DFT (r2SCAN) predicts that substitutional indium on the cadmium site in a sheet of cadmium dibromide (1/12 substitution) has a net spin moment of the cell of 1 μB and a largest spin moment on one atom of 0.344 μB. DFT (r2SCAN) gives As substituting for Se in KNaSe (F-43m) (1 in 8) a net spin moment of the cell of 1 μB.